First-principles data

Q: What does r²SCAN give for Co at the Σ3 (111)[1-10] symmetric tilt grain boundary in fcc Cu (most stable site, one solute atom per 0.66 nm²)?
A: The shortest Co-Cu distance from the solute is 2.53 Å, the Bader charge of the Co solute is 0.19 e, the Hirshfeld magnetic moment of the Co solute is 1.84 μB and the Voronoi volume of the Co solute is 11.5 Å³.